a-InGaO (In:Ga = 1:1), O atom (bonded to 3 Ga; 2.46 Å from the defect) at an O vacancy with one H 3.0 Å away (charge +1; as H on metal; the missing O was bonded to 2 In and 2 Ga; the metals nearest to the vacant site are In at 2.2 Å, Ga at 2.4 Å, Ga at 2.4 Å, In at 2.8 Å and Ga at 3.4 Å)
functional: DFT (r2SCAN)
remark: not checked against measurements; a learned potential made the glass; without the cell's charged background, about 0.2 eV higher per unit of positive charge; with the core hole its sign may differ
initial-state O 1s core-level binding energy shift relative to the O average in the defect-free film: 0.07 eV
O 1s BE shift (initial state only, same atom, defective minus pristine): -0.01 eV

pristine Ru(0001), ordered monolayer of C6H6O (R-OH → RO* + ½ H2, R = phenyl), packing density 3.97 molecules/nm², 2 per supercell
functional: rev-vdW-DF2
remark: not checked against measurements; a ring has leant over, and binds through its carbons
per-molecule reaction energy ΔEr (from the uncoated surface and gaseous reactant, ΔEr < 0 favorable): -1.65 eV
area-normalised energy of reaction between the uncoated substrate and the vapour (negative when exothermic): -6.6 eV/nm²

fluorinated monoclinic ZrO2(-111) surface at a F coverage of 18.0 nm⁻², ligand transfer F* + BBr3 → Br* + BFBr2, which hands Br to a top Zr atom (originally bonded to 5 F and 3 O), 1.33 nm² surface cell
functional: transition-state theory on RPBE//r2SCAN+rVV10
remark: r2SCAN+rVV10 missed its lab check on barriers; a higher saddle may lie on the way; the starting site has a lower form; the surface is metastable, as it has a lower form; this method's largest rise lies between other states
log10 of the reaction rate per free site (s⁻¹) from the gas at 1 Torr and 150 °C: -17.3
log10 of the reaction rate per free site (s⁻¹) from the gas at 1 Torr and 250 °C: -13.8
log10 of the reaction rate per free site (s⁻¹) from the gas at 1 Torr and 350 °C: -11.4

initially unpassivated niobium (110) surface with hydrogen adsorbed to an areal density of 4.3 atoms/nm², 0.92 nm² surface cell
functional: r2SCAN+rVV10
remark: from a provisional projection
average back-bond ICOHP to Nb before surface modification (bonds that stay intact, surface Nb that receives 1 added H): -2.13 eV
⟨ICOHP⟩ of intact Nb–Nb backbonds, after modification, surface Nb with 1 added H: -2.04 eV

Sb2Te3, recoiling Te atom, tetradymite structure, bonded to 6 Sb, 140-atom cell at 0 K, at r2SCAN+rVV10's lattice, kicked along [0.66 -1 0.34 -0.02], 48° from pointing at a bonded neighbour, on a line that passes 0.9 Å from the Te atom 4.2 Å ahead, one trajectory after a recoil of 15.7 eV
functional: r2SCAN molecular dynamics
distance of the primary knock-on atom (PKA) from its initial position at 883.52 fs: 3.07 Å
distance of the primary knock-on atom (PKA) from its initial position at 1326.02 fs: 3.58 Å

a-TiSi2O6, reaction Si-O + NH3 → Si-NH2 + H-O of one molecule with one Si-O bond, attack on Si with 4 O ligands, at one bond of length 1.64 Å selected for a low TS, leaving O attached to 1 Si and 1 Ti at 140° relative to the bond
functional: transition-state theory on r2SCAN+rVV10
remark: not checked against measurements; a learned potential made the glass; other bonds change too; the search is unsure in glasses with a metal; includes the molecule's move from another atom, where it may react more easily; rough, as the saddle's unstable mode wasn't resolved; no tunnelling or back reaction
log10 of the rate constant in s⁻¹ from the pre-reaction complex at 400 °C: 4.3
log10 of the rate constant in s⁻¹ from the pre-reaction complex at 900 °C: 7.6

amorphous SiO2 with 4.1 × 10¹⁴ OH groups/cm², reaction O-H* + O-GaCl2* → (O)2GaCl* + HCl (later ligand exchange; following O-H* + GaCl3 → O-GaCl2* + HCl; the grafted Ga is bonded to one O and one OH of the surface), 1.45 nm² supercell
functional: r2SCAN+rVV10
remark: one patch of a glass that a learned potential made
position of the slab's highest filled level on the vacuum scale prior to the reaction step: -8.29 eV
E_LUMO of the slab vs. vacuum (before the step): -2.38 eV
outward dipole moment of the cell at the transition state relative to the unreacted surface: 0.29 e Å

bilayer of PtSSe (S-Pt-Se from the bottom) on PtSSe (Se-Pt-S from the bottom) sliding from AcB CbA to AcB AcB stacking, site order: bottom to top, uppercase = anion
functional: rev-vdW-DF2
remark: not checked against measurements
lattice parameter fixed to that of the isolated monolayer: 3.628 Å

unpassivated (10-10) face of wurtzite ZnO, ordered monolayer of the amine C10H6F17N (R-NH2 → RNH2*, R = 1H,1H,2H,2H-perfluorodecyl)
functional: rev-vdW-DF2
remark: this kind of calculation missed its lab check
coverage Γ of lowest E per molecule (tested at 1.99, 2.39 and 2.98): 1.99 molecules/nm²

W2N in I41/amd, no. 141, Rh diffusing interstitially
functional: DFT (r2SCAN)
Bader atomic charge of rhodium in the transition-state configuration: -0.74 e
m_Rh at the TS: 0 μ_B
saddle-point relaxation volume: 23.9 Å3
shortest Rh-W interatomic distance at the saddle point: 2.19 Å
shortest Rh-N interatomic distance at the saddle point: 2.64 Å

the reaction Al(CH3CH(CH2)CH3)3* → Al(CH3CH(CH2)CH3)2* + CH3CH(CH2)CH3* on Al-terminated D023-ZrAl3(110)
functional: harmonic transition-state theory on RPBE//rev-vdW-DF2
remark: no saddle, as the path falls straight to the products; a reactant or product has no intact minimum
log10 kb (s⁻¹ per site, unit coverages) at 300 °C: 7.2

hexagonal La2O3 in P-3m1, no. 164, Y_La-Y_La associate, charge -1, spin 1/2, about C1 symmetry, nucleus: La with 7 O at 2.34 to 2.93 Å, 3.79 Å from the atom with the most spin
functional: hybrid DFT (HSE06)
remark: the defect's images may have set the spin's place; the isotropic part lacks core polarization
smallest-magnitude principal value of the ¹³⁹La hyperfine tensor: -5.89 MHz
middle eigenvalue of the ¹³⁹La hyperfine interaction tensor (ordered by absolute value): 7.99 MHz
¹³⁹La A-tensor principal component (largest in magnitude): -8.33 MHz

amorphous In-Zn oxide (In:Zn = 5:1), O atom (neighbours In at 2.09 Å (which has 5 O), In at 2.12 Å (5 O), In at 2.24 Å (6 O), In at 2.50 Å (5 O); 2.54 Å from the defect) at interstitial H (charge -1; as H on metal; nearest metals In at 1.8 Å, In at 2.2 Å, In at 2.8 Å, In at 3.0 Å and In at 3.3 Å)
functional: DFT (r2SCAN)
remark: not checked against measurements; a learned potential made the glass; the structure isn't a minimum in HSE06; usually not the lowest form at this charge; without the cell's charged background, about 0.2 eV higher per unit of positive charge; with the core hole its sign may differ
initial-state O 1s core-level binding energy shift relative to the O average in the defect-free film: -0.15 eV
O 1s BE shift (initial state only, same atom, defective minus pristine): -0.46 eV

Ge-Si bond breaking by HF2⁻(aq) in SiGe modeled as a Ge(OH)F2-SiH3 cluster, 3 additional explicit water molecules, 1 M etchant, associative mechanism
functional: LC-ωPBE-D3(BJ)/SMD//B3LYP-D4
remark: this method missed its lab check
free energy of the pre-reaction complex with respect to the isolated reactants at 25 °C: 25.4 kJ/mol
Gibbs free energy of the first intermediate (adduct) relative to the separated reactants at 25 °C: 4.8 kJ/mol
ΔG(IM2) relative to isolated reactants (adduct, T = 25 °C): 46.9 kJ/mol
relative Gibbs energy of TS3 (Ge-Si scission and H transfer, 25 °C, separated reactants = 0): 160.9 kJ/mol
G(product complex) − G(separated reactants) at 25 °C: -20.7 kJ/mol

Ta2AlC in P63/mmc, no. 194, vacancy-mediated migration of Sn, occupying the Al lattice site, associated with a missing Al atom
functional: optB86b-vdW on r2SCAN geometries
remark: not checked against measurements
Eb(solute–vacancy), with Eb > 0 for attraction: 0.28 eV

the gas-phase ion-pair formation e⁻ + SbCl2(NiPr2) → SbCl2⁻ + NiPr2⁺ (rearranged) + e⁻
functional: B2GP-PLYP-D3(BJ)//ωB97X-D3(BJ)
remark: not checked against measurements; a ground state's spin is unsure
thermochemical threshold at 0 K: 5.24 eV

monoclinic HfO2 in P21/c, vacancy of Hf next to a vacancy of O, on the O site with 3 Hf neighbours at a mean 2.08 Å, net spin 2 μB at charge +2 and 1 μB at charge +1
functional: hybrid DFT (HSE06)
remark: such energies were too low in their lab check
Eem for electron capture at q = +2 (vertical, if radiative): 3.55 eV

AlN in P63mc, no. 186, H_N at a c-type screw threading dislocation, Burgers vector b = [0001], ξ ∥ [0001], most stable core structure found, defect spacing of 10.0 Å along the dislocation line
functional: DFT (r2SCAN)
distance between hydrogen and its closest atom in the bulk, charge +2: 2.02 Å
Lowdin charge of H, bulk defect in charge state +2: -0.23 e

third transition state in the aqueous cleavage of the Si-Sb bond of SiH2(OH)-SbH2 (a cluster model of antimony-doped silicon) by F⁻ with NH4⁺, 3 further explicit waters, etchant at 1 mol/L, its parts already together, associative path; at this point: H transfer
functional: ωB97M-V/SMD//B3LYP-D4
IAO charge on the central Si atom: 1.43 e
partial charge on the leaving antimony from intrinsic atomic orbital analysis: -0.24 e

bulk crystalline AlF3 in R-3c, etch reaction AlF3(s) + H2O(g) → AlF2(OH)(g) + HF(g)
functional: RPBE//r2SCAN+rVV10
remark: only r2SCAN+rVV10 has a lab check's verdict
overall reaction energy per removed atom: 2.27 eV

a-InGaZnO (In:Ga:Zn = 1:2:1), O atom (bonded to 1 In, 2 Ga and 1 Zn at 1.82 to 2.16 Å), quenched sample no. 5, free of defects
functional: HSE06 on r2SCAN geometries
remark: such values missed their lab check; a learned potential made the glass
nuclear quadrupole coupling constant C_Q of ¹⁷O: -2.50 MHz

GdScO3 perovskite, film with 0% equibiaxial strain in the (110) plane, P-1 symmetry, axes apc ≤ bpc, monodomain, cell fully clamped, 0 K
functional: DFT (PBEsol)
remark: not checked against measurements
mean static relative permittivity: 26.4
static out-of-plane permittivity: 28.3
static dielectric tensor component εaa: 24.4
static permittivity in the b direction: 30.2
static dielectric constant along c: 24.5

bare Cu(110), ordered monolayer of the phosphonic acid C10H6F17O3P (R-PO(OH)2 → RPO3H* + ½ H2, R = 1H,1H,2H,2H-perfluorodecyl), 3.19 molecules per nm², 2 per cell
functional: rev-vdW-DF2
remark: this kind of calculation missed its lab check
film thickness from the topmost atom of the uncoated substrate to the topmost atom of the monolayer, ignoring hydrogen: 13.7 Å

SiH2Cl2* → SiH2Cl* + Cl* reaction on Ni-precovered (22.9 Ni/nm²), Ni-terminated δ-Ni2Si(100) with axes b < a < c, surface cell area 1.05 nm²
functional: rev-vdW-DF2
remark: not checked against measurements; an adsorbed state may be short-lived; it may split as it lands
energy of reaction with all species adsorbed separately: -2.18 eV